Calculated properties

Crystal & Space group & Case & Functional & Calculated minimum vertical band gap [eV] \\
\hline
ordered Hg$_{0.25}$Zn$_{0.75}$S & Cm & under 1.5 GPa pressure & DFT-LDA & 1.377 \\